DFT results

interstitial H in amorphous InGaZnO4 of low density (5.53 g/cm³), charge -1, with H bonded to Ga at 1.53 Å, and 2.35 Å from the nearest O by r2SCAN (remark: a learned potential made the glass; this method's wavenumbers just missed their lab check) => highest harmonic wavenumber of H 2060 cm-1, Bader charge of H -0.38 e
α-alumina (space group No. 167), (N_O–N_O) defect complex, charge 0, atom: N with 1 N at 1.72 Å and 4 Al at 1.89 to 2.18 Å, part of the defect by PBEsol ΔSCF on r2SCAN geometries (remark: such values missed their lab check) => core-level N 1s binding-energy shift (relative to N on O's site at charge -1) 2.91 eV
4H-SiC(000-1), otherwise H-terminated, reaction SiCl2(g) + CH3* → CH2(SiHCl2)* (insertion in a surface bond) at a surface C atom, neighbouring C atom carrying H, lateral cell area 0.98 nm² by r2SCAN+rVV10 => Bader charge of the reacting C atom at the transition state -0.27 e, Bader charge of the reacting H atom at the transition state -0.46 e, Bader charge of the reacting Si atom at the transition state 2.12 e
an interstitial O2 molecule in amorphous In-Ga-Zn oxide (In:Ga:Zn = 3:2:1), at a site beside a void where it rests at charge 0 as a triplet O2 molecule, with O bonded to In at 2.50 Å, and O bonded to no metal, Fermi level at the conduction band minimum, against O2 gas by HSE06 (remark: a learned potential made the glass; not checked against measurements, and a related check on crystals missed; without dispersion; one site in one model) => formation energy (charge 0) 1.73 eV, formation energy (charge -1) 0.62 eV, formation energy (charge -2) 0.18 eV
SiO2(101) (α-cristobalite, 4.9 single silanols/nm²), band of the rock of CH3 bonded to N (mixed with the antisymmetric deformation of CH3 bonded to N; the highest in wavenumber of 3 such; 2 modes per cell) at the reacting site before the step O-Hf(C5H5)(NMe2)2* → O-HfH(C5H5)(NMe2)* + MeN=CH2 (earlier: HfCp(NMe2)3 binds at O-H and loses NMe2 as HNMe2), lateral cell size 1.6 nm² by rev-vdW-DF2 (remark: such values missed their lab check in r2SCAN+rVV10) => harmonic wavenumber (intensity-weighted mean) 1239 cm-1
Si-Ge bond oxidation in SiGe (modeled as a SiH(GeH3)2-GeH3 cluster) by peracetic acid (PAA) in aqueous solution, 3 additional explicit water molecules, 1 M etchant, stepwise oxidation by r2SCAN-D4/SMD//B3LYP-D4 (remark: this method missed its lab check; the change with temperature is unreliable; ωB97M-V's barriers for Ge and SiGe are far above those from measured etch rates) => log10 of the Eyring rate per bond in s⁻¹ (80 °C, 1 mol/L of etchant) -1.2
amorphous Si2N2O, reaction Si-O + H2O → Si-OH + H-O of one molecule with one Si-O bond, at one 1.61 Å bond picked as typical, with the attacked Si bonded to 3 O and 1 N, and the leaving O to 2 Si at an angle of 122° to the bond by PBE0-D3(BJ) on r2SCAN+rVV10 geometries (remark: a learned potential made the glass) => theoretical gap of the cell at Γ (before the molecule comes) 5.91 eV, theoretical gap of the cell at Γ (with the molecule beside it, before it reacts) 6.00 eV
AlBr adsorbed on the W(110) surface by rev-vdW-DF2 (remark: this method missed its lab check) => adsorption energy (negative if bound) -2.85 eV, formation energy (against Al(s), HBr(g) and H2(g)) -2.47 eV
Si(100)-(2×1), with one Br on each dimer atom, etch step (*Si)SiBr3 + *Si-Br → *Si-*Si + SiBr4(g), where the two that stay were already bonded before the step (SiBr4 leaving, with a neighbour's Br; once the site has reacted with 2 HBr), 1.18 nm² cell by transition-state theory on rev-vdW-DF2//r2SCAN+rVV10 (remark: r2SCAN+rVV10 missed its lab check on barriers; includes the strain of a crowded layer; its electronic state is in doubt) => log10 of the rate constant of crossing the barrier in s⁻¹ (25 °C) 5.8, log10 of the rate constant of crossing the barrier in s⁻¹ (250 °C) 9.3, log10 of the rate constant of crossing the barrier in s⁻¹ (600 °C) 11.1
Si0.5Ge0.5(100)-p(2×2) (clean, buckled dimers), one impact of a neutral 25 eV Ar atom, normal incidence, impact parameters 0.80 Å to top-layer Ge and 1.81 Å to Ge at depth 1.5 Å, slab at 0 K, depth measured from the topmost host atom, positive inward by r2SCAN molecular dynamics (remark: one trajectory, not a mean) => depth of the projectile (at 35.9 fs) -0.79 Å, depth of the projectile (at 45.7 fs) -0.58 Å, depth of the projectile (at 74.6 fs) -0.14 Å, depth of the projectile (at 116 fs) -1.05 Å, depth of the projectile (at 143.8 fs) -2.21 Å, depth of the projectile (at 184.7 fs) -3.98 Å
ruthenium (space group No. 194), [2-1-10] tensile test at a constant confining pressure of 8 GPa, other stresses relaxed, stress and strain measured from the hydrostatically compressed state by r2SCAN => volume change (at 1% tensile strain) 0.5 %, volume change (at 2.5% tensile strain) 1.3 %, volume change (at 5% tensile strain) 2.5 %, volume change (at 7.5% tensile strain) 3.6 %, volume change (at 10% tensile strain) 4.6 %, volume change (at 12.5% tensile strain) 5.3 %
Rh-substituted C54-TiSi2(111) (Si-terminated, one Si → Rh, site depth 0.6 Å), c > b > a cell setting, Rh does not stay on the site when relaxed by RPBE on rescaled rev-vdW-DF2 geometries (remark: the same calculation in rev-vdW-DF2 missed its lab check on pure metals; the clean surface is partly reconstructed; metastable, as a structure with a displaced host atom lies lower) => substitution energy (Rh taken from solid Rh, Si returned to solid Si) 0.34 eV, segregation energy (from the like site 4.4 Å deep, negative if this site is favored) -0.05 eV
the gas-phase dissociation TaFCl3⁺ → TaCl3 + F⁺ by ωB97M-V//ωB97X-D3(BJ) (remark: not checked against measurements; a ground state's spin is unsure; spin-contaminated) => dissociation energy at 0 K 15.90 eV
La,Si-codoped polar orthorhombic (Pca2_1) HfO2 with La on 6.25% and Si on 3.12% of the cation sites and compensating vacancies on 1.56% of the O sites, σ = 0, single SQS configuration, Hf29La2SiO63 by r2SCAN+rVV10 (remark: a more distorted form of the stress-free polar phase is lower) => effective coordination number of O 3.2, mean bond length of O 2.107 Å
the gas-phase ion-pair formation e⁻ + Te(CF3)Cl → Te(CF3)⁺ + Cl⁻ + e⁻ by ωB97M-V//ωB97X-D3(BJ) (remark: not checked against measurements) => thermochemical threshold energy at 0 K 8.23 eV
Sb4/Mo(110), most stable isomer not lying flat on the surface by r2SCAN+rVV10 => shortest Sb-Sb distance within the cluster 2.63 Å, shortest distance to a surface Mo atom 2.71 Å, net Bader charge on the cluster -0.76 e, net Hirshfeld spin moment on the cluster 0.0 μB, adhesion energy against the free cluster frozen in this shape (positive if bound) 7.96 eV
reaction O2* → 2 O* on Mo/N-terminated β-Mo2N(001) by r2SCAN+rVV10//rev-vdW-DF2 (remark: the same calculation in rev-vdW-DF2 missed its lab check; it probably has a faster way to split; no saddle, as the path falls straight to the products; a reactant or product has no intact minimum) => energy of the proposed path's top relative to the gas-phase reactant -3.03 eV
Zr at the Σ5 (001) twist grain boundary in fcc Rh, one solute atom per 0.72 nm² by RPBE (remark: only its sign in r2SCAN was checked against measurements) => Rice-Wang change in the work of separation per solute atom (negative if embrittling) (solute at its most stable site on either fracture surface) 0.27 eV
amorphous multicomponent oxide with In, Ga and Zn cations in a mole ratio of 1:2:1, O atom (bonded to 1 In, 1 Ga and 1 Zn; 3.00 Å from the defect) at an O vacancy (charge 0; the missing O was bonded to 1 Ga and 3 Zn; nearest metals Zn at 1.5 Å, Zn at 1.6 Å, Zn at 1.6 Å, Ga at 2.7 Å and In at 3.5 Å) by r2SCAN (remark: such values missed their lab check; a learned potential made the glass) => quadrupole coupling C_Q of ¹⁷O 5.31 MHz, field-gradient asymmetry η 0.27
amorphous HfO2 with 6.7×10¹⁴ OH/cm², HfCl4 adsorbed on a full inhibitor layer of ethanethiol (bound by EtSH + OH* → C2H5S* + H2O; 3.3 per nm²), lateral cell area: 1.19 nm² by r2SCAN+rVV10 (remark: not checked against measurements; includes a rearrangement of the surface; one patch of a glass that a learned potential made) => molecular adsorption energy (negative if bound) -1.43 eV
amorphous indium zinc oxide with an atomic In:Zn ratio of 1:3, Zn atom (neighbours O at 1.88, 1.90 and 2.39 Å; H at 1.75 Å; nearest metal Zn at 2.70 Å; 1.75 Å from the defect) at an O vacancy holding one H (charge +1; as H on metal; the missing O was bonded to 2 In and 2 Zn; nearest metals In at 2.1 Å, Zn at 2.2 Å, In at 2.5 Å, Zn at 2.7 Å and Zn at 2.7 Å) by r2SCAN ΔSCF (remark: not checked against measurements; a learned potential made the glass; without the cell's charged background, about 0.2 eV higher per unit of positive charge) => core-level Zn 2p binding-energy shift (relative to its element's mean in the defect-free film) 1.03 eV
(010)-oriented 180° domain boundary in polar orthorhombic Hf0.5Zr0.5O2, space group Pca2_1, with the tetragonal pattern reversed and the polar layers in register, which is locally Pbca, cations ordered in planes that alternate along b by r2SCAN+rVV10 (remark: not checked against measurements) => theoretical band gap (of a single domain, on the supercell's k-mesh) 4.56 eV, theoretical band gap (with the walls, on the supercell's k-mesh) 4.52 eV, valence band edge relative to a single domain's -0.01 eV, conduction band edge relative to a single domain's -0.04 eV
an isolated pair of neutral Cl and Ge atoms, lowest electronic state found, spin-unrestricted by scalar-relativistic r2SCAN => net number of unpaired spins (1.1 Å apart) 1, net number of unpaired spins (1.2 Å apart) 1, net number of unpaired spins (1.3 Å apart) 1, net number of unpaired spins (1.4 Å apart) 1, net number of unpaired spins (1.5 Å apart) 1, net number of unpaired spins (1.6 Å apart) 1
gas-phase reaction BH3 + NH3 → BH2(NH2) + H2 by PBE0-D3(BJ) (remark: not checked against measurements) => reaction enthalpy at 298 K -140.4 kJ/mol, reaction entropy at 298 K and 1 bar -22 J/(mol K)
Cu(111)-mediated fragmentation of Al(CH3)* into Al* and CH3* by harmonic transition-state theory on RPBE//rev-vdW-DF2 => log10 of the forward rate constant in s⁻¹ (200 °C) -6.4, log10 of the forward rate constant in s⁻¹ (300 °C) -3.1, log10 of the forward rate constant in s⁻¹ (400 °C) -0.8, log10 of the backward rate constant in s⁻¹ (300 °C, per site at unit coverages) 11.7
titanium trialuminide (space group No. 139), boron diffusing interstitially, fastest diffusion direction, in the (001) plane, p(B2H6) = p(H2) = 1 bar, assuming a dilute solution and no compound formation by PBEsol + harmonic transition-state theory on rescaled r2SCAN geometries and vibrations (remark: not checked against measurements) => log10 of the permeability in atoms/(m s) (100 °C) -1.1
amorphous In-Ga oxide (In:Ga = 1:1), O atom (bonded to 3 In and 1 Ga at 1.85 to 2.40 Å), defect-free, quenched sample 4 by HSE06 on r2SCAN geometries (remark: such values missed their lab check; a learned potential made the glass) => quadrupole coupling C_Q of ¹⁷O 3.03 MHz
gas-phase reaction ReCp(CO)2(NMe3) → ReCp(CO)(NMe3) + CO by a collision-limit estimate on r2SCAN-D4//PBE0-D3(BJ) (remark: not checked against measurements) => log10 of an upper bound on the high-pressure rate constant in s⁻¹ (200 °C) -14.1, log10 of an upper bound on the high-pressure rate constant in s⁻¹ (300 °C) -8.3, log10 of an upper bound on the high-pressure rate constant in s⁻¹ (400 °C) -4.3
tungsten disilicide (space group No. 139), C11b-type, uniaxial deformation normal to the (110) plane, zero transverse strain by RPBE => true tensile stress (at 1.2% tensile strain) 5.21 GPa, true tensile stress (at 3% tensile strain) 12.1 GPa, true tensile stress (at 6% tensile strain) 21.3 GPa, true tensile stress (at 9% tensile strain) 28.1 GPa
wurtzite aluminum nitride, N_i center, charge +3, atom: Al with 3 N at 1.81 Å, 2.4 Å from the defect by r2SCAN => Bader charge of Al (ground state) 2.37 e, change in the Bader charge of Al (from the perfect crystal) -0.03 e
reaction Zr(N(CH3)2)2(Cp)* → Zr(N(CH3)2)(Cp)* + N(CH3)2* on Si-terminated ZrSi2(021) (axes c < a < b) by r2SCAN+rVV10//rev-vdW-DF2 (remark: this method puts whole depositions too far uphill) => reaction energy (each species adsorbed separately) -0.92 eV
Ni at the coincidence interface of Cu(111) with N-terminated TiN(111), substituting on the most open Cu site, one solute atom per 0.66 nm², matched at 4:3 surface cells, rotated by 30°, TiN strained by -2.4% and -2.4% by r2SCAN (remark: not checked against measurements; an idealized interface, with no sites tried inside the TiN) => segregation energy from a substitutional site in bulk Cu (negative if bound) 0.02 eV